Calculations on thortveitite-type Sc2Ge2O7 [C2/m] with HSE06 yield a calculated minimum direct band gap of 6.40 eV.
Calculations on HfSeS [P3m1, No. 156] with HSE06+D3 yield a calculated minimum direct band gap of 2.41 eV, a calculated band gap in the presence of spin-orbit coupling of 1.13 eV, a calculated density of 7.13 g/cm^3 and an energy above the convex hull of competing phases of 2 meV atom⁻¹.
With HSE06, we obtain for Mg2CdZnS4 [I-42m] a calculated minimum direct band gap of 3.47 eV and a calculated band gap in the presence of spin-orbit coupling of 3.45 eV.
Calculations on Cu2HgSiTe4 [I-42m, No. 121] with HSE06+D3 yield a calculated minimum direct band gap of 1.01 eV, a calculated band gap in the presence of spin-orbit coupling of 0.72 eV, a calculated density of 6.73 g/cm^3 and an energy above the convex hull of competing phases of -16 meV atom⁻¹. Experiment gives Cu2HgSiTe4 (I-42m) a density of 6.5416 g/cm³ (tetragonal, calculated from X-ray cell).